Computed values

Within r2SCAN+rVV10 and r2SCAN, BaCaAs2 (space group P-6m2) (remark: signs depend on the cell's orientation) is found to have a piezoelectric strain coefficient (d22) of -1.4 pC/N.